First-principles data

Calculations on In3Al3As5Sb (P3m1) with r2SCAN meta-GGA yield a calculated density of 4.794 g/cm3, a mean distance to the closest neighbouring atom of 2.547 angstrom, a lattice parameter along the a axis of 4.212 angstrom, a c-axis lattice parameter of 20.79 angstrom and a mean bond length between the As site and its 4 nearest neighbours of 2.567 angstrom. With PBEsol+DMFT, we obtain for MnCo2Ga3 (P4/mmm) a largest long-lived d-shell local moment in the paramagnetic state of 2.790 μ_B and a maximum instantaneous local moment of a d shell of 3.138 μ_B. Calculations on Na3Mn2BiO6 (C2) (+0.75% biaxial strain in the (001) plane) with HSE06 hybrid DFT yield a calculated direct gap Eg,dir of 2.429 eV and a largest on-site spin moment of 3.756 μ_B. Calculations on URu4B (P6/mmm) with TM yield an electronic DOS in a window of about ±0.4 eV centered on the Fermi energy of 1.275 states/eV per atom, a spin polarisation of the electronic states near the Fermi level of 14.68 % and a largest on-site spin moment of 1.775 μ_B. With OFR2, we obtain for URh2Ge2 (I4/mmm) (+0.8% uniaxial strain along [100]) a calculated energy gap of 0.00 eV. Experiment gives unstrained URh2Ge2 (phase not stated) a band gap of 0 eV (a metal, no gap). With HSE06 hybrid DFT, we obtain for HgBe3S3Te (R3m) a calculated energy gap of 0.00 eV. Calculations on Mg3Zn3S2Se4 (P3m1) with HSE06 hybrid DFT yield a calculated direct gap Eg,dir of 2.846 eV and a direction-averaged hole mass mh (harmonic mean) of 0.470 mₑ. With rSCAN, we obtain for A15 V3Sn (remark: doubtful: it includes the strain energy of another functional's geometry) an E_f of -0.10 eV per atom. In the lab, it shows a formation enthalpy of -66.9 kJ/mol (cubic, 298 K).